rutile vanadium(IV) oxide in No. 136, silicon substitutional on oxygen, doped with 12.5% silicon by DFT-PBEsol (remark: doubtful: the cells may differ in a second way, such as a distortion that only some of them made, so their differences needn't come from the stated change) -> density of states within about 0.4 eV of the Fermi level 0.569 states/eV per atom, spin polarisation near the Fermi level 58.19 %, net spin moment of the cell 7.95 μB, largest spin moment on one atom 1.716 μB
Heusler Co2MnGa in Fm-3m by WC -> density of states within about 0.4 eV of the Fermi level 0.667 states/eV per atom, spin polarisation near the Fermi level 62.06 %, largest spin moment on one atom 2.577 μB [measured: ordered moment = 3 μB (L21, for Mn)]
rock-salt titanium monocarbide, palladium substitutional on titanium, 1-in-16 replacement by optPBE-vdW -> density of states within about 0.4 eV of the Fermi level 0.171 states/eV per atom
Y3RhPd2Sn3 in P31m, Bi substituting for Sn, 1 in 9 by DFT-HSE06 (remark: doubtful: the cell isn't fully relaxed) -> density of states within about 0.4 eV of the Fermi level 0.300 states/eV per atom
Ti2PBi in No. 194, neutral bismuth antisite on the phosphorus site, 32 atoms per supercell by DFT-HSE06 -> density of states within about 0.4 eV of the Fermi level 0.375 states/eV per atom
MgRh2Si in No. 225, neutral silicon antisite on the magnesium site, 32 atoms per supercell by HISS -> density of states within about 0.4 eV of the Fermi level 0.369 states/eV per atom
La2Au3CuAl4 in No. 115 by DFT-HSE06 -> density of states within about 0.4 eV of the Fermi level 0.427 states/eV per atom
NbMoN2 in No. 162 by HSE12 -> density of states within about 0.4 eV of the Fermi level 0.348 states/eV per atom
La2TiMn3B4 in No. 21 by DFT-r2SCAN (remark: doubtful) -> density of states within about 0.4 eV of the Fermi level 0.585 states/eV per atom, spin polarisation near the Fermi level -8.21 %, largest spin moment on one atom 2.127 μB
Mg8ScPt6 in No. 148 by MS-B86bl -> density of states within about 0.4 eV of the Fermi level 0.384 states/eV per atom
ScPd5As in No. 123, aluminum substitutional on arsenic, 1-in-4 replacement by r²SCAN-L -> density of states within about 0.4 eV of the Fermi level 0.214 states/eV per atom
CuAu-type NbIr, zirconium substitutional on iridium, 1-in-16 replacement by r²SCAN+rVV10+SOC -> density of states within about 0.4 eV of the Fermi level 0.705 states/eV per atom
NbSi2C3 in No. 8 by DFT (LDA) -> density of states within about 0.4 eV of the Fermi level 0.388 states/eV per atom
Ir3Si in I4/mcm, Cd substituting for Ir (12-fold site), 16.7% Cd by AM05 -> density of states within about 0.4 eV of the Fermi level 0.491 states/eV per atom
La2Y2Sn2O in I4/mmm, neutral Y vacancy, 35-atom cell by DFT-PBEsol -> density of states within about 0.4 eV of the Fermi level 0.713 states/eV per atom
Cu3Al4 in No. 166 by DFT-HSE06 -> density of states within about 0.4 eV of the Fermi level 0.268 states/eV per atom
Ba4ZnIn2 in No. 139 by rev-vdW-DF2 -> density of states within about 0.4 eV of the Fermi level 0.924 states/eV per atom
L10 VRh, silver substitutional on vanadium, 1-in-16 replacement by DFT-PBEsol -> density of states within about 0.4 eV of the Fermi level 1.077 states/eV per atom
LaCrFeP2 in No. 119, cobalt substitutional on iron, 1-in-5 replacement by DFT-PBEsol -> density of states within about 0.4 eV of the Fermi level 0.785 states/eV per atom, spin polarisation near the Fermi level -16.13 %, net spin moment of the cell 11.95 μB, largest spin moment on one atom 1.414 μB
Y5Sn3 in P63/mcm, As substituting for Sn, 1 in 12 by BEEF-vdW -> density of states within about 0.4 eV of the Fermi level 0.714 states/eV per atom
Sc6GeTe2S3 in C2 by r²SCAN+SOC -> density of states within about 0.4 eV of the Fermi level 0.474 states/eV per atom
Y2Pd3AgAl4 in No. 21 by DFT-r2SCAN -> density of states within about 0.4 eV of the Fermi level 0.563 states/eV per atom
Ba2AuTe2F2 in P-4m2 by DFT (LDA) -> density of states within about 0.4 eV of the Fermi level 0.444 states/eV per atom
cubic perovskite SrFeO3 in Pm-3m, neutral Fe-on-Sr antisite, 35-atom cell by r²SCAN+rVV10 -> density of states within about 0.4 eV of the Fermi level 0.227 states/eV per atom, spin polarisation near the Fermi level -15.02 %, net spin moment of the cell 32.76 μB, largest spin moment on one atom 3.863 μB